First-principles data

gas-phase reaction Rh(acac)(cod) → Rh(CH3)(cod) + CH3C(O)CHCO, acac: acetylacetonate, cod: 1,5-cyclooctadiene | r2SCAN+rVV10//PBE0-D3(BJ) (remark: not checked against measurements) | 298 K enthalpy of reaction 308.1 kJ/mol
C at the Mo(110)/Ru(0001) coincidence interface, one solute atom per 1.05 nm², with Ru strained 3% and 0.9% to fit a 15:16 surface-cell match at 24.7° rotation | PBEsol (remark: the same calculation in r2SCAN missed its lab check; an idealized interface, with no sites tried inside the Ru) | ΔW_sep per solute atom (Rice-Wang), solute on the Mo fracture surface, negative for embrittlement -0.36 eV
the aqueous cleavage of the Si-O bond of Si(OSiH3)2(OH)-OH (a cluster model of SiO2) by HF2⁻, 3 further explicit waters, etchant at 1 mol/L, associative path | ωB97M-V/SMD//B3LYP-D4 (remark: this method missed its lab check) | Gibbs free energy of the reactant complex relative to the separated reactants at 25 °C 11.2 kJ/mol | free energy of the Si–F bond-forming transition state TS1 relative to the isolated reactants at 25 °C 49.2 kJ/mol | Gibbs free energy of the first intermediate (adduct) relative to the separated reactants at 25 °C 29.5 kJ/mol | G_rel of the 2nd TS (2 H transfers, T = 25 °C, zero at isolated reactants) 42.7 kJ/mol | ΔG of the second intermediate vs. separated reactants (adduct, 25 °C) 31.2 kJ/mol | G_rel of the product complex (25 °C, reference: infinitely separated reactants) 11.9 kJ/mol
amorphous Al2O3 with 7.2 OH/nm², reaction [C4H12NSi]* + Mo(CO)6 → [C4H12NSi]Mo(CO)5* + CO at a full inhibitor layer of bis(dimethylamino)dimethylsilane (bound by SiMe2(NMe2)2 + H* → SiC4H12N* + C2H7N; 1.8 per nm²), cell footprint 1.11 nm², gas pressure set to 10 Pa | transition-state theory on rev-vdW-DF2//r2SCAN+rVV10 (remark: not checked against measurements; an unconfirmed saddle; one patch of a glass that a learned potential made; the slab has a lower form; with estimated vibrations) | log10 of the first-order rate constant for reaction of the adsorbed species, in s⁻¹, at 250 °C -6.0
product-complex minimum on the gas-phase potential energy surface for WF6 + HOSiH2OSiH2OH → W(OSiH2OSiH2OH)F5 + HF, singlet; second reactant: a molecular model of a pair of neighbouring silanols; surface modeled: silica | PBE0-D3(BJ)//ωB97X-D3(BJ) (remark: not checked against measurements) | 298 K enthalpy referenced to the isolated reactants -56.5 kJ/mol
PdSi (space group Pnma), 0.2 at.% excess Pd | RPBE + dilute-defect thermodynamics (remark: the same calculation in r2SCAN missed its lab check on diffusion in compounds) | Q_eff (E_f + Em) for diffusion via Si vacancies, ∥ a, 300 °C 1.02 eV | effective diffusion activation energy Ea at 300 °C, Pd self-interstitial mechanism, a direction, sum of formation and migration energies 2.57 eV
monoclinic (P21/c) HfO2 with Sc on 12.5% of the cation sites and compensating vacancies on 3.12% of the O sites, clamped to the polar phase's (001) plane at +2% biaxial strain, in its own lowest orientation, one quasi-random Hf28Sc4O62 cell | PBEsol (remark: not checked against measurements) | shortest edge length of the pseudo-cubic unit cell 5.122 Å | second-longest pseudocubic lattice parameter 5.128 Å | longest pseudocubic axis 5.306 Å
the gas-phase dissociative ionization e⁻ + SiMe(NC4H8) → SiMe + NC4H8⁺ (rearranged) + 2 e⁻, ligand: pyrrolidino | B2GP-PLYP-D3(BJ)//ωB97X-D3(BJ) (remark: not checked against measurements) | thermodynamic threshold (T = 0 K) 9.18 eV